At the r2SCAN level, monoclinic La$_4$IrRh$_3$Au$_2$ [Cm] shows an average distance between Rh and its 7 nearest neighbours of 2.836 Å and an average distance between Ir and its 7 nearest neighbours of 2.845 Å.